We ran PBEsol ΔSCF on r2SCAN+rVV10 geometries on a C atom (in a molecule with no bond to the surface; bonded to 2 H and 2 C; one of 2 alike) of intact adsorbed BuPO3H2 on (101) surface of α-cristobalite SiO2 bearing 2.4 trimethylsiloxy and 2.4 OH groups per square nanometer (areal coverage of 0.61 per square nanometer) (remark: not checked against measurements; one of several forms of this termination) and found that its core-level C 1s binding-energy shift (relative to C bonded to 2 H and 2 C in gaseous BuPO3H2, a mean over 2 such atoms) is -0.68 eV.
When a C atom (bonded to H, 2 C and Co, and to Mo of the surface; one of 2 alike) of intact adsorbed CoCp2 on clean Mo(110) surface (areal coverage of 0.89 per square nanometer) is calculated with PBEsol ΔSCF on r2SCAN+rVV10 geometries (remark: not checked against measurements; partly dissociated, with a bond stretched by over 18%), the shift in C 1s core ionisation energy (binding energy plus adsorbate-free surface work function) relative to carbon attached to 4 H in CH4 gas is -1.69 eV.